Calculated properties

Within r²SCAN+D3(BJ), GaBiSe2Te (space group P3m1) ((0001) biaxial strain, ε = +1.6%) is found to have a unit-cell parameter a of 4.027 Å, a c of 9.748 Å, a theoretical density of 6.842 g/cc, a mean NN distance of 2.798 Å, a shortest Ga–neighbor distance in the first coordination shell of 2.599 Å and a maximum first-shell bond length around gallium of 2.829 Å.

Within DFT-PBEsol, LuCo2As2 (space group I4/mmm) (remark: without LO-TO splitting) is found to have a highest phonon wavenumber at q = 0 (without LO–TO splitting) of 309 cm^-1.

Cs2AgBiCl6 double perovskite (space group Fm-3m) was studied in GW (G0W0@r²SCAN), where its calculated bandgap equals 3.52 eV. Experiment gives it a band gap of 2.77 eV (elpasolite (double perovskite), powder, indirect).

Si5Ge6C (space group P3m1) (uniaxial strain ∥ [0001]: +1.5%) was studied in DFT-PBEsol, where its atomic volume equals 20.1 Å³ per atom.

ordered Mg0.5Cd0.5Te0.25Se0.75 (space group Cm) was studied in DFT-PBEsol, where its relative energy E_rel (reference: C2 ordering) equals 0.040 meV atom⁻¹.

Within DFT-HSE06, Mo3Zn (space group Pm-3n) is found to have an E_form of 0.10 eV per atom.

Within AM05, K2AgAuS2 (space group Ama2) (remark: doubtful: it includes the strain energy of another functional's geometry) is found to have an E_form of -0.58 eV per atom.

Within DFT-HSE06, Nb2W4Mo3 (space group P-3m1) is found to have a calculated bandgap of 0.00 eV.

TaTiRh2 (space group P4/mmm) was studied in DFT-PBEsol, where its calculated bandgap equals 0.00 eV.

InSbSeTe2 (space group R3m) (at 6 GPa) was studied in rev-vdW-DF2, where its 589 nm reflectivity equals 64.69 %, its optical constant n at 589 nm equals 4.459, its imaginary part of the refractive index at 589 nm equals 4.551, its optical constant n at 193 nm equals 1.355 and its imaginary part of the refractive index at 193 nm equals 1.798.

Within MS-B86bl, ordered CdGe0.5Si0.5N2 (space group I-42m) ((001) biaxial strain, ε = +3%) is found to have a calculated bandgap of 0.46 eV.

Within r²SCAN+D3(BJ), C6H8N8O8 (space group C2/m) (at 1.5 gigapascals) is found to have a calculated bandgap of 1.06 eV.

Cr3In (space group Pm-3n) was studied in BEEF-vdW, where its E_form equals 0.47 eV per atom.

Within SOGGA, ordered Hg0.5Cd0.5Se0.5Te0.5 (space group P-4m2) is found to have an atomic volume of 31.0 Å³ per atom.

Within DFT-PBEsol, rutile SnO2 (space group P42/mnm) (uniaxial strain ∥ [110]: -0.8%) is found to have an E_strain of 0.885 meV atom⁻¹ and a uniaxial stress (tension positive) of -2.729 GPa.

C8H4Cl2N2 (space group C2/c) (at 4 gigapascals) was studied in r²SCAN+D3(BJ), where its maximum first-shell bond length around carbon equals 1.423 Å and its ΔV/V0 equals -16.61 %.

MnCoGe (space group P63/mmc) was studied in PBEsol+DMFT, where its long-time d-shell moment in the paramagnet (maximum over sites) equals 2.748 Bohr magnetons and its largest equal-time local magnetic moment of any d shell equals 3.091 Bohr magnetons.

ordered Hf0.5Ti0.5S0.5SeTe0.5 (space group Pm) (+2.25% [001]/[010] shear strain) was studied in HSE06+D3(BJ) (remark: doubtful: the cells may differ in a second way, such as a distortion that only some of them made, so their differences needn't come from the stated change), where its calculated bandgap equals 0.23 eV.

CaNb2O6 (space group Pbcn) was studied in DFT-HSE06, where its calculated bandgap equals 5.33 eV.

Within DFT-HSE06, Ti4Co3IrAs4 (space group P-43m) is found to have an E_form of -0.88 eV per atom.

Within M08-SO, ordered Zr0.5Ti0.5S2 (space group P2/m) is found to have a calculated bandgap of 3.45 eV.

Nb2Rh2GaBi (space group I-42d) was studied in r²SCAN+rVV10, where its mh* (harmonic average over directions) equals 0.539 m_e.

Within DFT-HSE06, FeRh2Ga3 (space group P4/mmm) (on the lattice of FeRh2Al3) is found to have a bulk modulus of 240 GPa.

ZrRu8 (space group I4/mmm) was studied in DFT-r2SCAN, where its theoretical density equals 11.48 g/cc, its mean NN distance equals 2.610 Å, its unit-cell parameter a equals 8.223 Å, its c equals 3.848 Å and its average distance from the Ru site to its 12 nearest neighbors equals 2.726 Å.

Within HSEsol, a two-dimensional (2D) nanosheet of SnMoS4 is found to have an ionization potential (IP) of 6.02 eV.

WPd12 (space group Im-3) was studied in EAM (force field), where its atomic volume equals 15.9 Å³ per atom.

Within DFT-PBEsol, Mn4Fe4Co (space group I4/mmm) is found to have an atomic volume of 10.7 Å³ per atom.

Within PET-OMat-S (machine-learned potential), CrFe6Ni7 (space group P4/mmm) (at 1.5 gigapascals) is found to have an atomic volume of 11.1 Å³ per atom.

MnFe3Co (space group I4mm) was studied in PBEsol+DMFT, where its long-time d-shell moment in the paramagnet (maximum over sites) equals 2.592 Bohr magnetons and its largest equal-time local magnetic moment of any d shell equals 3.038 Bohr magnetons.

Within DFT-r2SCAN, Cr2Hf2C3 (space group R3m) is found to have an atomic volume of 11.4 Å³ per atom.

ordered Ba2CaSn0.5Ge0.5Te4 (space group C2/m) (+1.5% [001]/[010] shear strain) was studied in DFT-HSE06, where its calculated bandgap equals 2.07 eV.

RhCo2Ni (space group Pmm2) ((001) biaxial strain, ε = -0.75%) was studied in DFT-PBEsol, where its unit-cell parameter a equals 2.532 Å, its lattice parameter b equals 4.031 Å, its c equals 4.412 Å, its theoretical density equals 10.31 g/cc, its mean NN distance equals 2.472 Å and its shortest Co–neighbor distance in the first coordination shell equals 2.459 Å.